DFT (PBEsol) gives N substituting for O (site 3 of 3) in Ta2O5 (Cmmm) (under +0.8% of biaxial strain in the (001) plane, 20% N) a unit-cell edge length a of 3.870 Å, a length of lattice vector b of 13.11 Å, a c-axis length of 3.885 Å, a mean distance between the dopant and its 2 nearest neighbours of 1.920 Å and a relative change in mean atomic volume of 0.747 %. DFT (PBEsol) predicts that ordered Sn0.25Si0.75C (P-43m, #215) has a calculated VBM–CBM gap of 1.7 eV.